Computed values

amorphous 27.9Ta2O5-19.1Ga2O3-32.4TiO2-20.6SiO2 (mol%)
functional: r2SCAN+rVV10
remark: a learned potential made the glass
harmonic specific heat at 100 K: 0.166 J/g·K
harmonic specific heat at 150 K: 0.249 J/g·K
harmonic specific heat at 200 K: 0.315 J/g·K
harmonic specific heat at 250 K: 0.365 J/g·K
harmonic specific heat at 300 K: 0.404 J/g·K
harmonic specific heat at 400 K: 0.457 J/g·K

amorphous 57.1ZnO-24.2In2O3-18.6HfO2 (mol%)
functional: r2SCAN with HSE06's shift
remark: a learned potential made the glass
index of refraction at 633 nm: 2.087

amorphous 72.4Ta2O5-27.6BaO (mol%)
functional: r2SCAN+rVV10
remark: a learned potential made the glass
harmonic specific heat at 500 K: 0.342 J/g·K
harmonic specific heat at 600 K: 0.354 J/g·K

amorphous Si92H8 (ρ = 2.207 g/cm³)
functional: r2SCAN+rVV10
remark: a learned potential made the glass
pressure P: -0.3 GPa